{"compound": "CaIr6Ge3Si", "space_group": "P-6m2", "method": "r2SCAN", "spectral position of the reflectivity minimum [nm]": 430, "reflectivity at the bottom of the spectral dip [%]": 43}
{"compound": "Ca3Ga11", "space_group": "Immm", "method": "r2SCAN", "spectral position of the reflectivity minimum [nm]": 740, "reflectivity at the bottom of the spectral dip [%]": 62}
{"compound": "La2PdAg2", "space_group": "Amm2", "method": "r2SCAN", "spectral position of the reflectivity minimum [nm]": 450, "reflectivity at the bottom of the spectral dip [%]": 39}
{"compound": "La4Ni3Sb8", "space_group": "P-4m2", "method": "r²SCAN+rVV10", "spectral position of the reflectivity minimum [nm]": 430, "reflectivity at the bottom of the spectral dip [%]": 37}
{"compound": "YMgAgIn", "space_group": "F-43m", "method": "r2SCAN", "spectral position of the reflectivity minimum [nm]": 570, "reflectivity at the bottom of the spectral dip [%]": 45}
{"compound": "Sc4Pd2Pt3", "space_group": "C2/m", "method": "r2SCAN", "spectral position of the reflectivity minimum [nm]": 440, "reflectivity at the bottom of the spectral dip [%]": 37}
{"compound": "Ti2IrTe6", "space_group": "C2/m", "method": "r²SCAN+rVV10", "spectral position of the reflectivity minimum [nm]": 540, "reflectivity at the bottom of the spectral dip [%]": 38}
{"compound": "YMgAu", "space_group": "P-62m", "method": "r2SCAN", "spectral position of the reflectivity minimum [nm]": 430, "reflectivity at the bottom of the spectral dip [%]": 53}
{"compound": "AgBi2IrO6", "space_group": "R3", "method": "r2SCAN", "spectral position of the reflectivity minimum [nm]": 660, "reflectivity at the bottom of the spectral dip [%]": 15}
{"compound": "SiTeSe", "space_group": "C2/m", "method": "r²SCAN+rVV10", "spectral position of the reflectivity minimum [nm]": 470, "reflectivity at the bottom of the spectral dip [%]": 19}
{"compound": "Hf3Rh2Pd", "space_group": "Cmmm", "method": "r2SCAN", "spectral position of the reflectivity minimum [nm]": 460, "reflectivity at the bottom of the spectral dip [%]": 28}
{"compound": "Dy6FeSb2", "space_group": "P-62m", "method": "r²SCAN+rVV10", "spectral position of the reflectivity minimum [nm]": 460, "reflectivity at the bottom of the spectral dip [%]": 35}
{"compound": "V2MoRh", "space_group": "P4/mmm", "method": "r2SCAN", "spectral position of the reflectivity minimum [nm]": 440, "reflectivity at the bottom of the spectral dip [%]": 58}
{"compound": "YAuSi3", "space_group": "P2/m", "method": "r2SCAN", "spectral position of the reflectivity minimum [nm]": 490, "reflectivity at the bottom of the spectral dip [%]": 50}
{"compound": "TiTaNb2", "space_group": "P4/mmm", "method": "r2SCAN", "spectral position of the reflectivity minimum [nm]": 520, "reflectivity at the bottom of the spectral dip [%]": 46}
{"compound": "Nb2InB", "space_group": "R-3m", "method": "r2SCAN", "spectral position of the reflectivity minimum [nm]": 520, "reflectivity at the bottom of the spectral dip [%]": 49}
{"compound": "Sr2MgAg4Ge3", "space_group": "P-4m2", "method": "r2SCAN", "spectral position of the reflectivity minimum [nm]": 410, "reflectivity at the bottom of the spectral dip [%]": 39}
{"compound": "Sc2RhAg", "space_group": "P4/mmm", "method": "r2SCAN", "spectral position of the reflectivity minimum [nm]": 530, "reflectivity at the bottom of the spectral dip [%]": 33}
{"compound": "MnS2", "space_group": "Pnnm", "method": "r2SCAN", "spectral position of the reflectivity minimum [nm]": 700, "reflectivity at the bottom of the spectral dip [%]": 37}
{"compound": "H-phase Ti2CS", "method": "r2SCAN", "spectral position of the reflectivity minimum [nm]": 440, "reflectivity at the bottom of the spectral dip [%]": 33}
{"compound": "Ru4Al3Si", "space_group": "P4/mmm", "method": "r2SCAN", "spectral position of the reflectivity minimum [nm]": 590, "reflectivity at the bottom of the spectral dip [%]": 22}
{"compound": "CaZr5N6", "space_group": "C2/m", "method": "r2SCAN", "spectral position of the reflectivity minimum [nm]": 450, "reflectivity at the bottom of the spectral dip [%]": 7}
{"compound": "Y2ScAl2", "space_group": "P4/mbm", "method": "r2SCAN", "spectral position of the reflectivity minimum [nm]": 510, "reflectivity at the bottom of the spectral dip [%]": 42}
{"compound": "Ti2CN", "space_group": "P4/mmm", "method": "r2SCAN", "spectral position of the reflectivity minimum [nm]": 580, "reflectivity at the bottom of the spectral dip [%]": 31}
{"compound": "Sc2RhZn", "space_group": "Fm-3m", "method": "r2SCAN", "spectral position of the reflectivity minimum [nm]": 560, "reflectivity at the bottom of the spectral dip [%]": 30}
{"compound": "RhPd2Ga3", "space_group": "P4/mmm", "method": "r2SCAN", "spectral position of the reflectivity minimum [nm]": 460, "reflectivity at the bottom of the spectral dip [%]": 40}
{"compound": "Nb2MoCu", "space_group": "P4/mmm", "method": "r2SCAN", "spectral position of the reflectivity minimum [nm]": 470, "reflectivity at the bottom of the spectral dip [%]": 55}
{"compound": "Sr2Cu6Ge2P3", "space_group": "I4/mmm", "method": "r2SCAN", "spectral position of the reflectivity minimum [nm]": 720, "reflectivity at the bottom of the spectral dip [%]": 35}
{"compound": "TaRu2Be", "space_group": "Fm-3m", "method": "r2SCAN", "spectral position of the reflectivity minimum [nm]": 430, "reflectivity at the bottom of the spectral dip [%]": 43}
{"compound": "Sr8Au3In4N5", "space_group": "Immm", "method": "r2SCAN", "spectral position of the reflectivity minimum [nm]": 570, "reflectivity at the bottom of the spectral dip [%]": 40}
{"compound": "ThSc2", "space_group": "R-3m", "method": "r2SCAN", "spectral position of the reflectivity minimum [nm]": 660, "reflectivity at the bottom of the spectral dip [%]": 63}
{"compound": "Y2Au5Zn5", "space_group": "Pmmm", "method": "r2SCAN", "spectral position of the reflectivity minimum [nm]": 480, "reflectivity at the bottom of the spectral dip [%]": 39}